First-principles data

RbBF4 [P4/n]; DFT-HSE06; calculated Eg (direct): 10.52 eV